Relaxed structures from a DFT study of CaO (Fm-3m); in shear on (001) along [110]

They can include metastable forms, forms that only their symmetry keeps from distorting, and reference structures, such as a clean host or a free molecule. Many lattices were held, and may come from another functional.

The crystal (CaO), relaxed in r2SCAN with its shear strain held at 1.4% and its other strains free:
{"group": "C2/m", "cell": {"a": 5.83, "b": 3.389, "c": 3.387, "beta": 124.72}, "sites": [["Ca", "2a", 0, 0, 0], ["O", "2d", 0, 0.5, 0.5]]}

The crystal (CaO), relaxed in r2SCAN with its shear strain held at 3.5% and its other strains free:
{"group": "C2/m", "cell": {"a": 5.772, "b": 3.39, "c": 3.384, "beta": 123.86}, "sites": [["Ca", "2a", 0, 0, 0], ["O", "2d", 0, 0.5, 0.5]]}

The crystal (CaO), relaxed in r2SCAN with its shear strain held at 7% and its other strains free:
{"group": "C2/m", "cell": {"a": 5.678, "b": 3.397, "c": 3.37, "beta": 122.31}, "sites": [["Ca", "2a", 0, 0, 0], ["O", "2d", 0, 0.5, 0.5]]}

The crystal (CaO), relaxed in r2SCAN with its shear strain held at 10.5% and its other strains free:
{"group": "C2/m", "cell": {"a": 5.586, "b": 3.407, "c": 3.349, "beta": 120.63}, "sites": [["Ca", "2a", 0, 0, 0], ["O", "2d", 0, 0.5, 0.5]]}

The crystal (CaO), relaxed in r2SCAN with its shear strain held at 14% and its other strains free:
{"group": "C2/m", "cell": {"a": 5.499, "b": 3.421, "c": 3.321, "beta": 118.81}, "sites": [["Ca", "2a", 0, 0, 0], ["O", "2d", 0, 0.5, 0.5]]}

The crystal (CaO), relaxed in r2SCAN with its shear strain held at 17.5% and its other strains free:
{"group": "C2/m", "cell": {"a": 5.418, "b": 3.437, "c": 3.288, "beta": 116.88}, "sites": [["Ca", "2a", 0, 0, 0], ["O", "2d", 0, 0.5, 0.5]]}

The crystal (CaO), relaxed in r2SCAN with its shear strain held at 21% and its other strains free:
{"group": "C2/m", "cell": {"a": 5.346, "b": 3.454, "c": 3.252, "beta": 114.84}, "sites": [["Ca", "2a", 0, 0, 0], ["O", "2d", 0, 0.5, 0.5]]}

The crystal (CaO), relaxed in r2SCAN with its shear strain held at 24.5% and its other strains free:
{"group": "C2/m", "cell": {"a": 5.281, "b": 3.472, "c": 3.214, "beta": 112.72}, "sites": [["Ca", "2a", 0, 0, 0], ["O", "2d", 0, 0.5, 0.5]]}

The crystal (CaO), relaxed in r2SCAN with its shear strain held at 31.5% and its other strains free:
{"group": "C2/m", "cell": {"a": 5.179, "b": 3.505, "c": 3.142, "beta": 108.38}, "sites": [["Ca", "2a", 0, 0, 0], ["O", "2d", 0, 0.5, 0.5]]}

The crystal (CaO), relaxed in r2SCAN with its shear strain held at 28% and its other strains free:
{"group": "C2/m", "cell": {"a": 5.225, "b": 3.489, "c": 3.177, "beta": 110.56}, "sites": [["Ca", "2a", 0, 0, 0], ["O", "2d", 0, 0.5, 0.5]]}

The crystal (CaO), relaxed in PBEsol with its shear strain held at 1.4% and its other strains free:
{"group": "C2/m", "cell": {"a": 5.796, "b": 3.369, "c": 3.368, "beta": 124.72}, "sites": [["Ca", "2a", 0, 0, 0], ["O", "2d", 0, 0.5, 0.5]]}

The crystal (CaO), relaxed in PBEsol with its shear strain held at 3.5% and its other strains free:
{"group": "C2/m", "cell": {"a": 5.739, "b": 3.371, "c": 3.365, "beta": 123.86}, "sites": [["Ca", "2a", 0, 0, 0], ["O", "2d", 0, 0.5, 0.5]]}

The crystal (CaO), relaxed in PBEsol with its shear strain held at 7% and its other strains free:
{"group": "C2/m", "cell": {"a": 5.645, "b": 3.378, "c": 3.351, "beta": 122.32}, "sites": [["Ca", "2a", 0, 0, 0], ["O", "2d", 0, 0.5, 0.5]]}

The crystal (CaO), relaxed in PBEsol with its shear strain held at 10.5% and its other strains free:
{"group": "C2/m", "cell": {"a": 5.554, "b": 3.388, "c": 3.33, "beta": 120.63}, "sites": [["Ca", "2a", 0, 0, 0], ["O", "2d", 0, 0.5, 0.5]]}

The crystal (CaO), relaxed in PBEsol with its shear strain held at 14% and its other strains free:
{"group": "C2/m", "cell": {"a": 5.467, "b": 3.402, "c": 3.303, "beta": 118.82}, "sites": [["Ca", "2a", 0, 0, 0], ["O", "2d", 0, 0.5, 0.5]]}

The crystal (CaO), relaxed in PBEsol with its shear strain held at 17.5% and its other strains free:
{"group": "C2/m", "cell": {"a": 5.387, "b": 3.418, "c": 3.27, "beta": 116.88}, "sites": [["Ca", "2a", 0, 0, 0], ["O", "2d", 0, 0.5, 0.5]]}

The crystal (CaO), relaxed in PBEsol with its shear strain held at 21% and its other strains free:
{"group": "C2/m", "cell": {"a": 5.315, "b": 3.435, "c": 3.234, "beta": 114.84}, "sites": [["Ca", "2a", 0, 0, 0], ["O", "2d", 0, 0.5, 0.5]]}

The crystal (CaO), relaxed in PBEsol with its shear strain held at 24.5% and its other strains free:
{"group": "C2/m", "cell": {"a": 5.252, "b": 3.453, "c": 3.196, "beta": 112.73}, "sites": [["Ca", "2a", 0, 0, 0], ["O", "2d", 0, 0.5, 0.5]]}

The crystal (CaO), relaxed in PBEsol with its shear strain held at 31.5% and its other strains free:
{"group": "C2/m", "cell": {"a": 5.153, "b": 3.485, "c": 3.126, "beta": 108.39}, "sites": [["Ca", "2a", 0, 0, 0], ["O", "2d", 0, 0.5, 0.5]]}

The crystal (CaO), relaxed in PBEsol with its shear strain held at 28% and its other strains free:
{"group": "C2/m", "cell": {"a": 5.198, "b": 3.47, "c": 3.16, "beta": 110.57}, "sites": [["Ca", "2a", 0, 0, 0], ["O", "2d", 0, 0.5, 0.5]]}

The crystal (CaO), relaxed in RPBE with the lattice free:
{"group": "Fm-3m", "cell": {"a": 4.886}, "sites": [["Ca", "4a", 0, 0, 0], ["O", "4b", 0, 0, 0.5]]}

The crystal (CaO), relaxed in RPBE with its shear strain held at 1.4% and its other strains free:
{"group": "C2/m", "cell": {"a": 5.945, "b": 3.455, "c": 3.454, "beta": 124.72}, "sites": [["Ca", "2a", 0, 0, 0], ["O", "2d", 0, 0.5, 0.5]]}

The crystal (CaO), relaxed in RPBE with its shear strain held at 3.5% and its other strains free:
{"group": "C2/m", "cell": {"a": 5.887, "b": 3.457, "c": 3.45, "beta": 123.85}, "sites": [["Ca", "2a", 0, 0, 0], ["O", "2d", 0, 0.5, 0.5]]}

The crystal (CaO), relaxed in RPBE with its shear strain held at 7% and its other strains free:
{"group": "C2/m", "cell": {"a": 5.795, "b": 3.461, "c": 3.436, "beta": 122.27}, "sites": [["Ca", "2a", 0, 0, 0], ["O", "2d", 0, 0.5, 0.5]]}

The crystal (CaO), relaxed in RPBE with its shear strain held at 10.5% and its other strains free:
{"group": "C2/m", "cell": {"a": 5.707, "b": 3.469, "c": 3.413, "beta": 120.54}, "sites": [["Ca", "2a", 0, 0, 0], ["O", "2d", 0, 0.5, 0.5]]}

The crystal (CaO), relaxed in RPBE with its shear strain held at 14% and its other strains free:
{"group": "C2/m", "cell": {"a": 5.628, "b": 3.479, "c": 3.383, "beta": 118.66}, "sites": [["Ca", "2a", 0, 0, 0], ["O", "2d", 0, 0.5, 0.5]]}

The crystal (CaO), relaxed in RPBE with its shear strain held at 17.5% and its other strains free:
{"group": "C2/m", "cell": {"a": 5.563, "b": 3.489, "c": 3.349, "beta": 116.63}, "sites": [["Ca", "2a", 0, 0, 0], ["O", "2d", 0, 0.5, 0.5]]}

The crystal (CaO), relaxed in RPBE with its shear strain held at 21% and its other strains free:
{"group": "C2/m", "cell": {"a": 5.514, "b": 3.497, "c": 3.312, "beta": 114.5}, "sites": [["Ca", "2a", 0, 0, 0], ["O", "2d", 0, 0.5, 0.5]]}

The crystal (CaO), relaxed in RPBE with its shear strain held at 28% and its other strains free:
{"group": "C2/m", "cell": {"a": 5.481, "b": 3.504, "c": 3.244, "beta": 110.01}, "sites": [["Ca", "2a", 0, 0, 0], ["O", "2d", 0, 0.5, 0.5]]}

The crystal (CaO), relaxed in RPBE with its shear strain held at 31.5% and its other strains free:
{"group": "C2/m", "cell": {"a": 5.51, "b": 3.498, "c": 3.217, "beta": 107.73}, "sites": [["Ca", "2a", 0, 0, 0], ["O", "2d", 0, 0.5, 0.5]]}

The crystal (CaO), relaxed in RPBE with its shear strain held at 24.5% and its other strains free:
{"group": "C2/m", "cell": {"a": 5.487, "b": 3.503, "c": 3.276, "beta": 112.27}, "sites": [["Ca", "2a", 0, 0, 0], ["O", "2d", 0, 0.5, 0.5]]}
